Computed values

[PBE+D3(BJ)] NbSSe (space group Cm): theoretical energy band gap = 0.0 eV